Simulation summary

cluster of 6 Ta atoms on Pt(111) by r²SCAN+rVV10 (remark: this method missed its lab check; reactions weren't searched for, so a lower one may exist) → energy difference E(surface bonds broken) − E(lowest intact form) -3.06 eV
6-atom cluster of cobalt on an α-cristobalite SiO$_2$(101) slab terminated with 4.9 single silanols nm⁻² by r²SCAN+rVV10 (remark: this method missed its lab check; reactions weren't searched for, so a lower one may exist) → energy difference E(surface bonds broken) − E(lowest intact form) -0.50 eV
a 6-atom Ni cluster on θ-TaN(0001), with a full layer of NH in the places of the next N by GGA-PBEsol (remark: an idealized termination; the same calculation in r2SCAN+rVV10 missed its lab check; reactions weren't searched for, so a lower one may exist) → energy difference E(surface bonds broken) − E(lowest intact form) -3.13 eV
Mo_6 on Si(111) terminated with 1 ML CH$_3$, counted as one CH$_3$ per top Si atom by r²SCAN+rVV10 (remark: this method missed its lab check; reactions weren't searched for, so a lower one may exist) → energy difference E(surface bonds broken) − E(lowest intact form) -5.78 eV
Mn_5 cluster on 1L-MoSe$_2$ by r²SCAN+rVV10 (remark: this method missed its lab check; reactions weren't searched for, so a lower one may exist) → energy difference E(surface bonds broken) − E(lowest intact form) -2.14 eV
cluster of 6 iron atoms on hydroxylated monoclinic HfO$_2$(-111) with terminal and bridging OH densities of 2.3 and 2.3 per nm² by r²SCAN+rVV10 (remark: this method missed its lab check; reactions weren't searched for, so a lower one may exist) → energy difference E(surface bonds broken) − E(lowest intact form) -0.53 eV